Crystal & Symmetry & System & Functional & Remark & Result \\
\hline
NiSi2 & Fm-3m & free-standing 1.97 nm diameter [110] nanowire, 89 atoms per repeat, as Ni30Si59 & DFT-r2SCAN & this method missed its lab check on elements' work functions & work function 4.59 eV \\
gaseous ScF2 & - & name: scandium difluoride & ωB97M-V//ωB97X-D3(BJ) & - & adiabatic ionization energy 6.98 eV \\
interstitial H near the a-Al2O3/a-InGa3Zn2O8 interface & - & d = 5.7 Å from interface 2 into a-Al2O3, bonding: 1 O (q = +1), 2 Al (q = -1) & DFT-HSE06 & one site in one model; one charge is only metastable; its depth differs with its charge; this method missed its lab check; includes rebonding & ΔQ (+1/-1) 10.2 amu^½ Å \\
SiCH3 adsorbed on Ir(111) & - & - & rev-vdW-DF2 & this method missed its lab check & formation energy taking CH4(g), SiH4(g) and H2(g) as reference states -2.12 eV \\
Hf2Si2O5N2 in non-crystalline form & - & reaction Hf-O + H2O → Hf-OH + H-O of one molecule with one Hf-O bond, at one 1.89 Å bond picked as typical, with the attacked Hf bonded to 3 O and 2 N, and the leaving O to 1 Si and 1 Hf at an angle of 157° to the bond & r2SCAN+rVV10 & this method missed its lab check on reaction energies; a learned potential made the glass; the search is unsure in glasses with a metal; the attacked bond doesn't fully break & G(products) − G(reactants) at 25 °C with each gas at 1 bar 0.87 eV; G(products) − G(reactants) at 400 °C with each gas at 1 bar 1.49 eV; G(products) − G(reactants) at 900 °C with each gas at 1 bar 2.28 eV \\
amorphous Ga2O3 & - & Ga atom (bonded to 6 O; 2.50 Å from the defect) at interstitial H (charge +1; as a hydroxyl; nearest metals Ga at 2.4 Å, Ga at 2.5 Å, Ga at 2.6 Å, Ga at 2.6 Å and Ga at 2.7 Å) & DFT-r2SCAN & not checked against measurements; a learned potential made the glass; without the cell's charged background, about 0.2 eV higher per unit of positive charge; with the core hole its sign may differ & initial-state chemical shift of the Ga 1s binding energy from its mean in the defect-free film -0.32 eV; ΔE_B(Ga 1s, initial state) with respect to the same site in the defect-free cell 0.19 eV \\
Si & - & interstitial Co paired with B at a substitutional site (Co_i–B_Si), charge 0, spin 1, about C3v symmetry, nucleus: Si with 4 Si at 2.35 to 2.36 Å, 4.54 Å from the atom with the most spin, mean of 3 alike & r2SCAN on HSE06 geometries & - & local spin population from Voronoi analysis 0.008 electrons \\
the gas-phase dissociative electron attachment e⁻ + ZrCpF3 → ZrCpF2 + F⁻ & - & - & PBE0-D3(BJ)//ωB97X-D3(BJ) & not checked against measurements & thermodynamic threshold energy at 0 K 3.07 eV \\
polar dissociation of an isolated CH2ClBr molecule to CH2Br⁺ and Cl⁻ by electron impact & - & - & CCSD(T)//ωB97X-D3(BJ) & not checked against measurements & thermodynamic threshold energy at 0 K 8.37 eV \\
aqueous oxidation of the Ge-H bond of GeH(GeH3)2-H (a cluster model of germanium) by H2O2 with NH3 & - & 3 more explicit waters, c(etchant) = 1 mol/L, etchant preassembled, oxidation in one step & ωB97M-V/SMD//B3LYP-D4 & this method missed its lab check; B3LYP-D4 and ωB97M-V disagree, so the saddle may be misplaced; probably too high, as this functional overestimates saddles with a long O-O bond; ωB97M-V's barriers for Ge and SiGe are far above those from measured etch rates & maximum Gibbs energy rise from the reactants or any minimum to a later transition state at 25 °C 154.7 kJ/mol; log10 of the Eyring rate constant per bond (s⁻¹) at 25 °C and 1 M preassociated etchant -14.3 \\
wurtzite GaN with Li on 8.33% of the cation sites and Hf on 16.7% of the cation sites & - & stress-free, one quasi-random Ga36Hf8Li4N48 cell & DFT-HSE06 & this method missed its lab check & calculated band gap (counting any defect levels) 2.36 eV \\
polar orthorhombic (Pca21) Hf0.5Zr0.5O2 with Al on 6.25% of the cation sites and Ta on 6.25% of the cation sites & - & fully relaxed, single Hf14Zr14Al2Ta2O64 SQS & r2SCAN+rVV10 & not checked against measurements & a 5.252 Å; b-axis lattice constant 4.998 Å; c-axis lattice parameter 5.038 Å \\
gaseous SnHCl3 & - & name: trichlorohydridotin & binary-encounter-Bethe (BEB) theory on Hartree-Fock orbitals with an ωB97M-V threshold & not checked against measurements & total ionization cross section at an incident electron energy of 100 eV 12.2 Å²; total ionization cross section at an incident electron energy of 200 eV 9.31 Å²; total ionization cross section at an incident electron energy of 500 eV 5.28 Å²; total ionization cross section at an incident electron energy of 1000 eV 3.15 Å² \\
unimolecular decomposition of isolated Ta(OH)⁺ to OH and Ta⁺ & - & - & ωB97M-V//ωB97X-D3(BJ) & not checked against measurements; a ground state's spin is unsure; an atom's spin-orbit lowering may be too small & D(0 K) 5.44 eV \\
diamond (C) & - & interstitial Pt (Pt_i), dopant-favourable growth limit, μ_Pt − μ_Pt(elemental) = 0 eV & r2SCAN with HSE06 band edges & a lower state may be missing; an unsure finite-size correction; not converged with the cell's size; not checked against measurements & energy of formation for net charge +3 with the electron chemical potential at the VBM 21.20 eV; energy of formation for net charge +2 with the electron chemical potential at the VBM 20.53 eV \\
gas-phase reaction Hf(N(CH3)2)3Cp + HOSiH2OSiH2OH → Hf(OSiH2OSiH2OH)(N(CH3)2)3 + CpH & - & path: proton relay through the neighboring OH; second reactant: a molecular model of a pair of neighbouring silanols; surface modeled: silica & ωB97M-V//ωB97X-D3(BJ) & not checked against measurements; the direct proton transfer may be lower & activation enthalpy ΔH‡ at 298 K for the singlet pathway from isolated reactants 80.5 kJ/mol \\
Al2O3 in non-crystalline form & - & reaction Al-O + H2 → Al-H + H-O of one molecule with one Al-O bond, reaction product for a single bond of length 1.72 Å selected for low TS energy, target Al bound to 4 O, departing O bound to 3 Al at 127° and 148° from the bond & r2SCAN+rVV10 & a learned potential made the glass; other bonds change too; the attacked bond doesn't fully break & d(Al–O) between the attacked and leaving atoms 1.75 Å; Al–H attack distance (target atom to the attacking atom of the molecule) 1.78 Å; attacking hydrogen–transferred hydrogen separation 2.98 Å; d(O_leaving–H_transferred) 0.97 Å \\
Ge–O bond cleavage in GeH(GeH3)2–OH (germanium cluster model) by H3PO4 in aqueous solution & - & 3 additional explicit water molecules, 1 M etchant, associative mechanism & LC-ωPBE-D3(BJ)/SMD//B3LYP-D4 & this method missed its lab check & Gibbs free energy of the reactant complex relative to the separated reactants at 25 °C 11.3 kJ/mol; Gibbs free energy change for forming the intermediate adduct from the separated reactants at 25 °C 6.6 kJ/mol; ΔG of the product complex vs. separated reactants (25 °C) -8.2 kJ/mol \\
the aqueous cleavage of the Ge-Si bond of Ge(SiH3)(OH)2-SiH3 (a cluster model of SiGe) by HF2⁻ & - & 4 further explicit waters, etchant at 1 mol/L, direct path with no adduct & r2SCAN-D4/SMD//B3LYP-D4 & this method missed its lab check; the change with temperature is unreliable; ωB97M-V's barriers for Ge and SiGe are far above those from measured etch rates & decadic logarithm of the Eyring–Polanyi rate per bond in s⁻¹ at 80 °C with etchant at 1 mol dm⁻³ -7.3 \\
L12 ZrRh3 & Pm-3m & r2SCAN structure & HSE06 + Boltzmann transport with a constant mean free path & not checked against measurements & three-axis-averaged transverse orbital Δρ/ρ(0) at Bℓ = 100 T nm (ℓ the mean free path) 0.30 %; three-axis-averaged transverse orbital Δρ/ρ(0) at Bℓ = 1000 T nm (ℓ the mean free path) 17 %; orbital Δρ/ρ (B ∥ I, three-axis average, Bℓ = 100 T nm) 0.16 %; orbital Δρ/ρ (B ∥ I, three-axis average, Bℓ = 1000 T nm) 4.5 % \\
clean TiN(100) & - & reaction [C2F3O2]* + Ru(tmm)(CO)3 → [C2F3O2]Ru(tmm)(CO)2* + CO (Ru(tmm)(CO)3 = tricarbonyl(trimethylenemethane)ruthenium) at a full inhibitor layer of CF3COOH (bound by CF3COOH → C2O2F3* + ½ H2; 5.6 per nm²), less one molecule per cell,, A = 1.78 nm² per cell & r2SCAN+rVV10 & not checked against measurements; from a constrained structure, not a true saddle & transition-state energy relative to the separated reactants 4.52 eV \\
cyclo[CCCHCHCH] adsorbed on Si/Ti-terminated C54-TiSi2(131) (axes a < b < c) & - & - & rev-vdW-DF2 & - & closest C(ads)–Si(surf) contact 1.85 Å; closest C(ads)–Ti(surf) contact 2.27 Å; length of the longest C-C bond within the adsorbed species 1.45 Å; d_C–H of the adsorbed species 1.09 Å \\
gaseous Nb(SH) & - & name: (sulfanyl)niobium & binary-encounter-Bethe (BEB) theory on Hartree-Fock orbitals with an ωB97M-V threshold & not checked against measurements; Hartree-Fock's electronic state may differ from DFT's & peak value of the total electron ionisation cross-section Q_ion 10.6 Å²; peak position of the electron-impact ionization cross section 56 eV \\
[Ti(H2NSO3)(OH)3(H2O)2] species in an aqueous medium & - & distorted octahedral, singlet, ligand bound by 1 amide N; ligand, in any protonation state: sulfamate & ωB97M-V/SMD//B3LYP-D4 with no outer waters & - & E_HOMO -10.546 eV; LUMO eigenvalue (state may have diffuse character) 0.367 eV; ΔG_solv (implicit solvent) -203.7 kJ/mol; molecular dipole moment 18.12 D \\